DFT results

## tetragonal Hf<sub>2</sub>Ti<sub>2</sub>VN<sub>5</sub> [I4/mmm]
r2SCAN results
density of states within about 0.2 eV of the Fermi level: 0.466 states/eV per atom